First-principles data

HgAg₂SiSeS₃ (Cm) by DFT (r2SCAN) -> rms displacement of Ag along the a axis at 298 K 0.204 angstrom, rms displacement of Ag along the b axis at 298 K 0.260 angstrom, rms displacement of Ag along c at 298 K 0.189 angstrom, rms displacement of Hg along the a axis at 298 K 0.162 angstrom, rms displacement of Hg along the b axis at 298 K 0.181 angstrom, rms displacement of Hg along c at 298 K 0.179 angstrom
CoMn2SiO4 (Cm) by r2SCAN+U -> rms displacement of Co along the a axis at 298 K 0.103 angstrom, rms displacement of Co along the b axis at 298 K 0.086 angstrom, rms displacement of Co along c at 298 K 0.094 angstrom, rms displacement of Mn along the a axis at 298 K 0.090 angstrom, rms displacement of Mn along the b axis at 298 K 0.086 angstrom, rms displacement of Mn along c at 298 K 0.102 angstrom
TaNiO₄ (I4₁md) by r2SCAN+U -> rms displacement of Ni along c at 298 K 0.052 angstrom, Ni RMS displacement ⊥ c at 298 K 0.062 angstrom, rms displacement of Ta along c at 298 K 0.058 angstrom, Ta RMS displacement ⊥ c at 298 K 0.068 angstrom, rms displacement of O along c at 298 K 0.067 angstrom, O RMS displacement ⊥ c at 298 K 0.079 angstrom
In₂ZnSeS₃ (P1) by r2SCAN+rVV10 -> rms displacement of Se along the a axis at 298 K 0.111 angstrom, rms displacement of Se along the b axis at 298 K 0.105 angstrom, rms displacement of Se along c at 298 K 0.112 angstrom, rms displacement of S along the a axis at 298 K 0.110 angstrom, rms displacement of S along the b axis at 298 K 0.111 angstrom, rms displacement of S along c at 298 K 0.107 angstrom
V₄MgO₁₀ (Amm2) by r2SCAN+U -> rms displacement of Mg along the a axis at 298 K 0.121 angstrom, rms displacement of Mg along the b axis at 298 K 0.083 angstrom, rms displacement of Mg along c at 298 K 0.092 angstrom, rms displacement of V along the a axis at 298 K 0.070 angstrom, rms displacement of V along the b axis at 298 K 0.084 angstrom, rms displacement of V along c at 298 K 0.103 angstrom
chalcopyrite LiInSe2 (I-42d) by r2SCAN+rVV10 -> rms displacement of Li along c at 298 K 0.159 angstrom, Li RMS displacement ⊥ c at 298 K 0.155 angstrom, rms displacement of In along c at 298 K 0.120 angstrom, In RMS displacement ⊥ c at 298 K 0.129 angstrom, rms displacement of Se along c at 298 K 0.126 angstrom, Se RMS displacement ⊥ c at 298 K 0.126 angstrom
wurtz-kesterite ZnLi₂GeSe₄ by DFT (r2SCAN) -> rms displacement of Ge along the a axis at 298 K 0.101 angstrom, rms displacement of Ge along the b axis at 298 K 0.101 angstrom, rms displacement of Ge along c at 298 K 0.104 angstrom, rms displacement of Se along the a axis at 298 K 0.114 angstrom, rms displacement of Se along the b axis at 298 K 0.121 angstrom, rms displacement of Se along c at 298 K 0.115 angstrom
wülfingite (ZnO₂H₂) by DFT (r2SCAN) -> rms displacement of Zn along the a axis at 298 K 0.112 angstrom, rms displacement of Zn along the b axis at 298 K 0.112 angstrom, rms displacement of Zn along c at 298 K 0.108 angstrom, rms displacement of O along the a axis at 298 K 0.117 angstrom, rms displacement of O along the b axis at 298 K 0.118 angstrom, rms displacement of O along c at 298 K 0.115 angstrom
MnLaBa₂Se₅ (Cmc2₁) by r2SCAN+rVV10 -> rms displacement of Ba along the a axis at 298 K 0.099 angstrom, rms displacement of Ba along the b axis at 298 K 0.125 angstrom, rms displacement of Ba along c at 298 K 0.115 angstrom, rms displacement of La along the a axis at 298 K 0.091 angstrom, rms displacement of La along the b axis at 298 K 0.120 angstrom, rms displacement of La along c at 298 K 0.112 angstrom
Sr2FeScO5 (Cmc21) by r2SCAN+U -> rms displacement of Sc along the a axis at 298 K 0.068 angstrom, rms displacement of Sc along the b axis at 298 K 0.070 angstrom, rms displacement of Sc along c at 298 K 0.071 angstrom, rms displacement of O along the a axis at 298 K 0.078 angstrom, rms displacement of O along the b axis at 298 K 0.079 angstrom, rms displacement of O along c at 298 K 0.088 angstrom
Cd₅Te₄S (R3m) by r2SCAN+rVV10 -> rms displacement of Cd along c at 298 K 0.165 angstrom, Cd RMS displacement ⊥ c at 298 K 0.163 angstrom, rms displacement of Te along c at 298 K 0.146 angstrom, Te RMS displacement ⊥ c at 298 K 0.147 angstrom, rms displacement of S along c at 298 K 0.137 angstrom, S RMS displacement ⊥ c at 298 K 0.124 angstrom
KAsO3 (P212121) by DFT (r2SCAN) -> rms displacement of O along the a axis at 298 K 0.141 angstrom, rms displacement of O along the b axis at 298 K 0.185 angstrom, rms displacement of O along c at 298 K 0.184 angstrom
RuCaF₆ (R3̄) by DFT (r2SCAN) -> rms displacement of Ca along c at 298 K 0.125 angstrom, Ca RMS displacement ⊥ c at 298 K 0.151 angstrom, rms displacement of Ru along c at 298 K 0.111 angstrom, Ru RMS displacement ⊥ c at 298 K 0.132 angstrom, rms displacement of F along c at 298 K 0.168 angstrom, F RMS displacement ⊥ c at 298 K 0.174 angstrom
CdCu₂GeTe₃S (Cm) by r2SCAN+rVV10 -> rms displacement of Cu along the a axis at 298 K 0.132 angstrom, rms displacement of Cu along the b axis at 298 K 0.132 angstrom, rms displacement of Cu along c at 298 K 0.135 angstrom, rms displacement of Cd along the a axis at 298 K 0.131 angstrom, rms displacement of Cd along the b axis at 298 K 0.130 angstrom, rms displacement of Cd along c at 298 K 0.136 angstrom
SnHgCu₂Te₂S₂ (Fmm2) by r2SCAN+rVV10 -> rms displacement of Cu along the a axis at 298 K 0.142 angstrom, rms displacement of Cu along the b axis at 298 K 0.150 angstrom, rms displacement of Cu along c at 298 K 0.152 angstrom, rms displacement of Hg along the a axis at 298 K 0.150 angstrom, rms displacement of Hg along the b axis at 298 K 0.202 angstrom, rms displacement of Hg along c at 298 K 0.150 angstrom
TiAg₂Li₂S₄ (I4̄2m) by DFT (r2SCAN) -> rms displacement of Li along c at 298 K 0.150 angstrom, Li RMS displacement ⊥ c at 298 K 0.173 angstrom, rms displacement of Ag along c at 298 K 0.201 angstrom, Ag RMS displacement ⊥ c at 298 K 0.153 angstrom, rms displacement of Ti along c at 298 K 0.110 angstrom, Ti RMS displacement ⊥ c at 298 K 0.088 angstrom